Crystal	Symmetry	Case	Theory	Result
tetragonal IrRu₅W₂	I4/mmm, No. 139	point defect Cu(Ir), 1 in 4	PBEsol	N(E) within ~0.4 eV of EF 0.780 states/eV per atom
trigonal NTaTi	P3m1, No. 156	point defect C(N), 1 in 9	HSE06	N(E) within ~0.4 eV of EF 0.185 states/eV per atom
rhombohedral Hf₅P₈Sc₃	R-3m, No. 166	point defect Cl(P) (next to 4 Hf and 2 Sc), 12.5% Cl	r2SCAN	N(E) within ~0.4 eV of EF 0.303 states/eV per atom
trigonal AgInNi₂	P-3m1, No. 164	-	r2SCAN	N(E) within ~0.4 eV of EF 0.814 states/eV per atom
UWC2	Pnma	Re substituting for W, 25% Re	PBEsol	N(E) within ~0.4 eV of EF 0.977 states/eV per atom
monoclinic Ru₃Ta	C2/m, No. 12	neutral point defect V(Ta), 32-atom cell	r2SCAN+SOC	N(E) within ~0.4 eV of EF 1.088 states/eV per atom
1T-S₂V	P-3m1, No. 164	point defect In(V), 1 in 9	r2SCAN	N(E) within ~0.4 eV of EF 0.450 states/eV per atom; spin polarization ratio near the Fermi energy 75.93 %; net spin magnetization integrated over the cell 7.028 μ_B; largest local magnetic moment (spin contribution) 1.296 μ_B
tetragonal MoNb₃	P4/mmm, No. 123	neutral point defect V(Nb) (next to 4 Mo and 4 Nb), 32-atom cell	r2SCAN+rVV10	N(E) within ~0.4 eV of EF 1.012 states/eV per atom
trigonal Se₁₀Sn₄Ta	P-3m1, No. 164	-	LDA	N(E) within ~0.4 eV of EF 0.212 states/eV per atom
hexagonal Fe₂Ni₇	P-62m, No. 189	point defect Zn(Fe), 1 in 6	PBEsol	N(E) within ~0.4 eV of EF 1.121 states/eV per atom; spin polarization ratio near the Fermi energy -46.67 %; net spin magnetization integrated over the cell 24.94 μ_B; largest local magnetic moment (spin contribution) 2.655 μ_B
trigonal Mo₅N₈Ta₂W	P3m1, No. 156	vanadium atom occupying a molybdenum lattice site (site 4 of 5), 20% V	r2SCAN+SOC	N(E) within ~0.4 eV of EF 0.330 states/eV per atom
cubic BaPdSi	P2₁3, No. 198	point defect Ga(Si), 1 in 8	vdW-DF3-opt1	N(E) within ~0.4 eV of EF 0.423 states/eV per atom